Mo3RhAl4 (Cmmm) by HSE → density of states within about 0.2 eV of the Fermi level 0.431 states/eV per atom
Sc2As (P4/nmm) by HSE → density of states within about 0.2 eV of the Fermi level 0.586 states/eV per atom, shear modulus (Hill average) 63.68 GPa, Young's modulus (Hill average) 154.9 GPa, elastic constant C11 158.7 GPa, elastic constant C12 54.77 GPa, elastic constant C13 43.66 GPa
Ba2Mg3Ge (R-3m) by GGA-PBEsol → density of states within about 0.2 eV of the Fermi level 0.694 states/eV per atom, shear modulus (Hill average) 18.91 GPa, Young's modulus (Hill average) 46.99 GPa, elastic constant C11 56.57 GPa, elastic constant C12 20.46 GPa, elastic constant C13 16.71 GPa
ZnPtLa (P-6m2, No. 187) by LAK → density of states within about 0.2 eV of the Fermi level 0.653 states/eV per atom, mean Fermi velocity 4.733 10⁵ m/s
AlLuSi2 (P-3m1, No. 164) by r²SCAN (remark: doubtful) → density of states within about 0.2 eV of the Fermi level 0.244 states/eV per atom
Ga2Cu3Ni (P-3m1, No. 164) by OFR2 → density of states within about 0.2 eV of the Fermi level 0.515 states/eV per atom
InCuAu4 (P3m1, No. 156) by HSE → density of states within about 0.2 eV of the Fermi level 0.224 states/eV per atom
IrCrTa2 (P4/mmm, No. 123), at 8 GPa by r²SCAN → density of states within about 0.2 eV of the Fermi level 0.623 states/eV per atom, mean Fermi velocity 4.049 10⁵ m/s
GaNiPdTi (F-43m, No. 216) by r2SCAN+rVV10 → density of states within about 0.2 eV of the Fermi level 0.777 states/eV per atom, mean Fermi velocity 3.188 10⁵ m/s
Ti2Se (P63/mmc) by optB88-vdW → density of states within about 0.2 eV of the Fermi level 0.704 states/eV per atom
MoVW2C4 (R3m, No. 160), on the lattice of Ti2VMoC4 by r2SCAN+SOC → density of states within about 0.2 eV of the Fermi level 0.534 states/eV per atom
MoNbSi (P-62m, No. 189) by BEEF-vdW → density of states within about 0.2 eV of the Fermi level 0.401 states/eV per atom